## Si₂SeS in P1
DFT-LDA results
remark: doubtful: it includes the strain energy of another functional's geometry
mixing energy relative to SiSe and SiS in the Cmc21 structure: 0.936 meV atom⁻¹